DFT results

Within phonons alone in r²SCAN, at 300 K, N<sub>3</sub>SSc<sub>4</sub> in C2/m is found to have a mean free path of electrons at 300 K in r2SCAN of 10.6 nm.
Within isotropic Eliashberg theory in PBEsol, Th2CP in R-3m is found to have a superconducting temperature by isotropic Eliashberg theory of 1.4 K.